First-principles data

monoclinic IBrCl2 (space group Cm)
functional: r²SCAN+D3(BJ)
remark: doubtful: the cell and its end members may not have kept one structure
ICl–BrCl mixing energy (Cm endmembers as reference): 6.198 meV atom⁻¹